AsIO4 (P4/n) by r2SCAN+D4 -> E_f -0.77 eV atom⁻¹
monoclinic CdBaLi2As2 (P21/c) by r2SCAN+rVV10 -> E_f -0.93 eV atom⁻¹
orthorhombic AuIrLi2 (Imm2) by r²SCAN -> E_f -0.23 eV atom⁻¹
Ba2PdHg (Amm2) by PBE -> E_f -0.53 eV atom⁻¹
rhombohedral SmCsSe2 (R-3m) by r2SCAN+rVV10 -> E_f -2.03 eV atom⁻¹
triclinic Li2Na3Ge2S5 (P-1) by r²SCAN -> E_f -1.10 eV atom⁻¹
Li2Ni2MoO5 (P-1) by r2SCAN+U -> E_f -1.77 eV atom⁻¹
cubic Zn2IrSc (Fm-3m) by PBEsol -> E_f -0.48 eV atom⁻¹
orthorhombic Tl2Na2SiTe4 (Ibam) by r2SCAN+rVV10 -> E_f -0.51 eV atom⁻¹
Ta4CoSi (P4/mcc) by r2SCAN+rVV10 -> E_f -0.41 eV atom⁻¹
monoclinic PbSrO2 (P21/m) by rev-vdW-DF2 -> E_f -2.04 eV atom⁻¹
hexagonal lithium chloride (P63/mmc) by r²SCAN -> E_f -2.06 eV atom⁻¹; vs observed: LiCl (NaCl structure, Fm-3m): formation enthalpy = -96 kcal/mol (298 K)
tetragonal AlPdHf4 (I422) by r2SCAN+rVV10 -> E_f -0.36 eV atom⁻¹
monoclinic SnThBa2O6 (C2/m) by r2SCAN+rVV10 -> E_f -3.13 eV atom⁻¹
K2MgPd2 (P-1) by r²SCAN -> E_f -0.28 eV atom⁻¹
rhombohedral NaSn2As3O12 (R-3) by r2SCAN+rVV10 -> E_f -1.64 eV atom⁻¹